Simulation summary

Mo(CO)6 adsorbed on a full inhibitor layer of butylamine (bound by BuNH2 → C4H11N*; 1.7 per nm²) on amorphous Si3N4 with 4.3 NH2 and 4.3 NH per nm² (1.16 nm² cell) was studied in optB88-vdW//r²SCAN+rVV10 (remark: not checked against measurements; one patch of a glass that a learned potential made; the slab has a lower form), where its non-dissociative adsorption energy (negative if bound) equals -0.78 eV.
Within transition-state theory on RPBE//r²SCAN+rVV10, the reaction PH3(g) → PH2* + H* (dissociative adsorption; PH2 goes to the Ge atom and H to the P atom) at the two atoms of one dimer (bare Ge and bare P) on 2×1 reconstruction of the clean Ge(001) surface (slab model with a 2.56 nm² lateral cell) (remark: r2SCAN+rVV10 missed its lab check on barriers) is found to have a log10(rate/s⁻¹) per free site from the gas at 1 Torr, 300 °C of -1.8, a log10(rate/s⁻¹) per free site from the gas at 1 Torr, 400 °C of -1.2 and a log10(rate/s⁻¹) per free site from the gas at 1 Torr, 500 °C of -0.7.